Computed values

r2SCAN run on WNi4P16(100) slab [C2/c, monoclinic], top layer P, then P and 2 Ni and, on the other side, top layer 2 P, then P finished: averaged surface energy E_surf = 0.81 J/m2, tensile surface stress averaged over both faces and all in-plane directions = 2.5 N/m
r2SCAN run on sigma-phase Ta2Al(110) slab, top layer TaAl2, then Ta2Al2 and, on the other side, top layer Ta6Al2, then TaAl2 finished: averaged surface energy E_surf = 2.50 J/m2, tensile surface stress averaged over both faces and all in-plane directions = 1.8 N/m
r2SCAN run on Ca2PdPt3Ge4(001) slab [P-4m2, tetragonal], top layer Ge, then PdPt and, on the other side, top layer Ca, then Pt finished: averaged surface energy E_surf = 1.12 J/m2, tensile surface stress averaged over both faces and all in-plane directions = -0.4 N/m
r2SCAN run on MnTa2Se4(001) slab [C2/m, monoclinic], top layer Se, then Mn and Ta and, on the other side, top layer Se, then Ta finished: averaged surface energy E_surf = 0.96 J/m2, tensile surface stress averaged over both faces and all in-plane directions = 0.1 N/m
r2SCAN run on Pd5Se [C2/m], (001) surface, ending in Se over Pd and, on the other side, ending in Pd over Pd and Pd finished: averaged surface energy E_surf = 1.15 J/m2, tensile surface stress averaged over both faces and all in-plane directions = 1.7 N/m
r2SCAN run on CrSn3(PO4)6(01-12) slab [R3, rhombohedral], top layer O, then half a layer of O and O and, on the other side, top layer half a layer of O, then O finished: averaged surface energy E_surf = 0.79 J/m2, tensile surface stress averaged over both faces and all in-plane directions = 1.1 N/m
r2SCAN run on Ca2Si5N8 [Cc], (001) surface, ending in Si over CaN and, on the other side, ending in Si over 2 N finished: averaged surface energy E_surf = 2.19 J/m2, tensile surface stress averaged over both faces and all in-plane directions = 1.4 N/m
r2SCAN run on MgRhF6(0001) slab [R-3, rhombohedral], top layer 3 F, then Rh and, on the other side, top layer Mg, then 3 F finished: averaged surface energy E_surf = 0.62 J/m2, tensile surface stress averaged over both faces and all in-plane directions = -1.1 N/m
r2SCAN+U run on Ruddlesden-Popper Sr3Fe2O6(103) slab, top layer 2 O, then Fe and Sr and, on the other side, top layer O, then Sr finished: averaged surface energy E_surf = 1.10 J/m2, filled surface-state position with respect to the VB maximum = 0.78 eV, tensile surface stress averaged over both faces and all in-plane directions = 1.3 N/m
r2SCAN run on Ti2MnGa(100) slab [P4/mmm, tetragonal], top layer 2 Ti, then MnGa and, on the other side, top layer MnGa, then 2 Ti finished: averaged surface energy E_surf = 2.62 J/m2, tensile surface stress averaged over both faces and all in-plane directions = 1.7 N/m
r2SCAN+rVV10 run on AgInSeS [I212121], (110) surface, ending in AgInSe2 over S and, on the other side, ending in S over AgIn finished: averaged surface energy E_surf = 0.51 J/m2, tensile surface stress averaged over both faces and all in-plane directions = 0.5 N/m
r2SCAN run on Ba6Si2O(001) slab [P2_1/c, monoclinic], top layer O, then 2 Ba and, on the other side, top layer 2 Ba, then Ba finished: averaged surface energy E_surf = 0.43 J/m2, tensile surface stress averaged over both faces and all in-plane directions = 0.0 N/m
r2SCAN+rVV10 run on Zn2Sn2SbAs3(110) slab [C2, monoclinic], top layer Zn, then As and, on the other side, top layer As, then Zn finished: averaged surface energy E_surf = 0.81 J/m2, tensile surface stress averaged over both faces and all in-plane directions = 1.2 N/m
r2SCAN run on ScPdGe(10-10) slab [P-62m, hexagonal], top layer Pd, then Ge and, on the other side, top layer ScPdGe, then Pd finished: averaged surface energy E_surf = 1.64 J/m2, tensile surface stress averaged over both faces and all in-plane directions = 1.5 N/m
r2SCAN run on GdRh2 [Fd-3m], (111) surface, ending in Rh over Gd and, on the other side, ending in Gd over 3 Rh finished: averaged surface energy E_surf = 1.90 J/m2, tensile surface stress averaged over both faces and all in-plane directions = 2.9 N/m
r2SCAN run on YMnRuGe2(001) slab [I-4m2, tetragonal], top layer Y, then Ge and, on the other side, top layer Ge, then MnRu finished: averaged surface energy E_surf = 1.51 J/m2, tensile surface stress averaged over both faces and all in-plane directions = 0.1 N/m
r2SCAN+rVV10 run on MnW2Se2S4(100) slab [Pc, monoclinic], top layer Se, then Mn and, on the other side, top layer S, then W, S and S finished: averaged surface energy E_surf = 0.19 J/m2, work of cleavage = 23.6 meV Å⁻², tensile surface stress averaged over both faces and all in-plane directions = 0.1 N/m
r2SCAN run on LiYGa4(10-10) slab [P-6m2, hexagonal], top layer Li (out of LiY), then 2 Ga and, on the other side, top layer Y (out of LiY), then 2 Ga finished: averaged surface energy E_surf = 1.22 J/m2, tensile surface stress averaged over both faces and all in-plane directions = 0.9 N/m
r2SCAN run on CaMgNi4 [F-43m], (100) surface, ending in half a plane of Ni over Mg and, on the other side, ending in half a plane of Ni over Ca finished: averaged surface energy E_surf = 1.55 J/m2, tensile surface stress averaged over both faces and all in-plane directions = 1.6 N/m
r2SCAN run on Hf7TiO16(010) slab [P1, triclinic], top layer half a layer of O, then O and O and, on the other side, top layer half a layer of O, then O and 2 O finished: averaged surface energy E_surf = 1.36 J/m2, tensile surface stress averaged over both faces and all in-plane directions = 4.0 N/m
r2SCAN run on Sr3Ga3Ge2NbO14(11-20) slab [P321, trigonal], top layer 2 Sr, then 2 O and, on the other side, top layer Ga, then 2 O finished: averaged surface energy E_surf = 1.38 J/m2, tensile surface stress averaged over both faces and all in-plane directions = -0.3 N/m
r2SCAN run on Cu3Sn(130) slab [Cmcm, orthorhombic], top layer half a layer of Sn, then half a layer of Cu, Cu, Cu, 2 Cu and 2 Sn and, on the other side, top layer half a layer of Cu, then half a layer of Sn, Cu, Cu, CuSn, 2 Cu, Cu, Cu, 2 Cu, 2 Sn, 2 Cu, Cu, Cu, 2 Cu, CuSn, Cu, Cu, 2 Sn, 2 Cu and Cu finished: averaged surface energy E_surf = 1.02 J/m2, tensile surface stress averaged over both faces and all in-plane directions = 1.7 N/m
r2SCAN run on ternary skutterudite Rh2Ge3Se3(11-20) slab, top layer Se, then Ge2Se2 and, on the other side, top layer Ge, then Ge2Se2 finished: averaged surface energy E_surf = 1.14 J/m2, tensile surface stress averaged over both faces and all in-plane directions = 0.4 N/m
r2SCAN+rVV10 run on W3MoSe8(0001) slab [P-6m2, hexagonal], top layer Se, then Mo and, on the other side, top layer Se, then W, Se, Se, W, Se, Se and W finished: averaged surface energy E_surf = 0.20 J/m2, work of cleavage = 24.8 meV Å⁻², tensile surface stress averaged over both faces and all in-plane directions = 0.0 N/m